First-principles data

When Sc$_{4}$SbS$_{3}$ in P6$_{3}$/mmc is calculated with DFT-r2SCAN, the mean density of states in a window of roughly ±0.4 eV centred on E$_{F}$ is 0.469 states/eV per atom.

We ran HLE16 on the $\mathrm{Au_{W}}$ defect in tetragonal tungstia in P4/ncc (1 out of 8) (remark: doubtful: the moment doesn't fit the electron count, so bands are partly filled on this k-mesh) and found that its cell spin magnetic moment is 1.116 Bohr magnetons and its largest single-site spin moment (m$_{max}$) is 0.829 Bohr magnetons.

We ran DFT-HSE06 on PtFe$_{4}$ in I4/m and found that its mean density of states in a window of roughly ±0.4 eV centred on E$_{F}$ is 0.344 states/eV per atom, its degree of spin polarisation around E$_{F}$ is -36.96 % and its largest single-site spin moment (m$_{max}$) is 3.148 Bohr magnetons.

We ran DFT-HSE06 on a 2D sheet of MnGeS$_{4}$ in C2/m (number of layers: 1) (remark: doubtful: it includes the strain energy of another functional's geometry) and found that its formation energy is -0.40 eV atom⁻¹.

When the $\mathrm{In_{Si}}$ defect in Al$_{3}$CuLa$_{3}$Si$_{2}$ in P31m (1 out of 6) is calculated with r²SCAN+SOC (remark: doubtful: it includes the strain energy of another functional's geometry), the substitutional energy is 0.51 eV.

We ran DFT-r2SCAN on Ag$_{2}$Ba$_{4}$O in P2$_{1}$/m and found that its mean density of states in a window of roughly ±0.4 eV centred on E$_{F}$ is 0.718 states/eV per atom.

When LiCa$_{5}$ in P$\bar{1}$ is calculated with PET-OMat-S (machine-learned potential), the V/N is 39.0 Å³ per atom.

We ran DFT-PBEsol on a (110) film of MgScRhPd (about 11 Å thick, with Li for the outermost Mg) and found that its workfunction is 3.99 eV.

We ran PBEsol+D3(BJ) on the $\mathrm{Se_{Te}}^{0}$ defect (site 4 of 4) in Zn$_{2}$Hg$_{3}$SeTe$_{4}$ in Imm2 (30 atoms per supercell, pure elements as reference) (remark: doubtful: it includes the strain energy of another functional's geometry) and found that its ΔE$_{f}$ is -0.10 eV.

When the $\mathrm{V_{La}}^{0}$ defect in Os$_{4}$YLa in F$\bar{4}$3m (48 atoms per supercell, pure elements as reference) is calculated with DFT-HSE06 (remark: doubtful: it includes the strain energy of another functional's geometry), the ΔE$_{f}$ is 3.78 eV.

We ran WC on a (001) film of Au6Ag5In (about 12 Å thick ({110} on the underlying tetragonal axes), with Hg for the outermost Au) (remark: doubtful) and found that its mean density of states in a window of roughly ±0.2 eV centred on E$_{F}$ is 0.276 states/eV per atom.

When a neutral Co vacancy in Mn3Co8Si5 in Pm-3m (32-atom cell) is calculated with DFT-r2SCAN, the average outward displacement of the defect's nearest neighbors is -0.033 Å and the maximum change in position of a host atom is 0.144 Å.

When the $\mathrm{Ga_{Al}}$ defect (site 3 of 5) in Al$_{9}$PtMo$_{2}$ in R3 (1 out of 36) is calculated with DFT-HSE06 (remark: doubtful: the cells may differ in a second way, such as a distortion that only some of them made, so their differences needn't come from the stated change), the mean density of states in a window of roughly ±0.4 eV centred on E$_{F}$ is 0.275 states/eV per atom.

We ran DFT-r2SCAN on Ca6Pd5 in C2/m and found that its mean density of states in a window of roughly ±0.4 eV centred on E$_{F}$ is 0.361 states/eV per atom.

We ran DFT-r2SCAN on the $\mathrm{Mg_{Cu}}$ defect in C16 CuAl$_{2}$ (6.25% Mg doping) (remark: doubtful: the k-mesh, or the interpolation on it, may be too coarse) and found that its mean density of states in a window of roughly ±0.4 eV centred on E$_{F}$ is 0.323 states/eV per atom.

When Ga$_{2}$Zn$_{2}$Sc(100) in I4/mmm (5.9 Å thick film) is calculated with DFT-PBEsol, the workfunction is 4.38 eV.

We ran DFT (LDA) on the $\mathrm{Sb_{S}}$ defect (site 3 of 3) in Ca$_{6}$S$_{5}$ in C2/m (1 out of 15) and found that its cell spin magnetic moment is 0.996 Bohr magnetons and its largest single-site spin moment (m$_{max}$) is 0.136 Bohr magnetons.

When the $\mathrm{Sn_{In}}$ defect in Ge$_{2}$BiInTe$_{5}$ in P3m1 (1 out of 4) is calculated with rVV10, the mean density of states in a window of roughly ±0.4 eV centred on E$_{F}$ is 0.326 states/eV per atom.

We ran DFT-r2SCAN on the $\mathrm{Ag_{Au}}$ defect (next to 8 Au and 6 Mg) in SnAu$_{4}$Mg$_{2}$ in C2/m (1 out of 24) (remark: doubtful) and found that its mean density of states in a window of roughly ±0.4 eV centred on E$_{F}$ is 0.286 states/eV per atom.

When Zn$_{3}$LaN$_{3}$ in P6$_{3}$/mmc is calculated with DFT-HSE06, the theoretical max. energy gap near E$_{F}$ is 1.926 eV and the theoretical occupied-unoccupied gap is 1.926 eV.

When VZr$_{3}$Te$_{8}$ in R$\bar{3}$m is calculated with r²SCAN+D3(BJ), the mean density of states in a window of roughly ±0.4 eV centred on E$_{F}$ is 0.384 states/eV per atom.

When CrFrSe$_{2}$ in R3m is calculated with HSE12s, the m$_{e}$* is 0.39 m₀.

When BaSrCuSb in F-43m is calculated with DFT-PBEsol, the median optical excitation energy is 0.750 eV.

When the $\mathrm{O_{F}}$ defect (site 1 of 2) in TlHg$_{2}$WF$_{6}$ in Immm (1 out of 18) is calculated with DFT-PBEsol, the mean density of states in a window of roughly ±0.4 eV centred on E$_{F}$ is 0.644 states/eV per atom.

When La substituting for Y (4-fold site) in Y3Si2 in P4/mbm (1 in 18) is calculated with DFT-r2SCAN, the mean density of states in a window of roughly ±0.4 eV centred on E$_{F}$ is 0.770 states/eV per atom.

When RuTi$_{2}$Si$_{2}$(100) in P4/mbm (6.1 Å thick film) is calculated with DFT-PBEsol, the workfunction is 4.36 eV.

We ran DFT-r2SCAN on SrMnPdAs2 in I-4m2 and found that its formation energy is -0.85 eV atom⁻¹.

When Ca$_{2}$AsI(11$\bar{2}$0) in R$\bar{3}$m (10.8 Å thick film) is calculated with DFT-r2SCAN, the theoretical electronic band gap is 1.59 eV.

We ran vdW-DF2 on the $\mathrm{Sb_{Sn}}$ defect in Sn$_{2}$ZnNa$_{2}$S$_{6}$ in Fdd2 (1 out of 8) (remark: doubtful) and found that its cell spin magnetic moment is 0.494 Bohr magnetons and its largest single-site spin moment (m$_{max}$) is 0.113 Bohr magnetons.

We ran PET-OMat-S (machine-learned potential) on the $\mathrm{V_{Si}}^{0}$ defect in Ni$_{2}$BeSi in P4/mmm (32 atoms per supercell, pure elements as reference) and found that its ΔE$_{f}$ is 0.76 eV.

When Co$_{2}$CuAs$_{2}$O$_{8}$ in P$\bar{1}$ is calculated with CHGNet 0.3.0 (machine-learned potential), the lowest zone-center optical phonon frequency (negative if imaginary) is 79.79 cm-1.

We ran rVV10 on the $\mathrm{Pd_{Mo}}$ defect in ZrMo$_{2}$O$_{8}$ (zirconium(IV) molybdate) in P$\bar{3}$m1 (16.7% Pd doping) (remark: doubtful: it relaxed to a cell whose proportions differ from the given one's by over 8%) and found that its theoretical max. energy gap near E$_{F}$ is 1.772 eV and its theoretical occupied-unoccupied gap is 0.795 eV.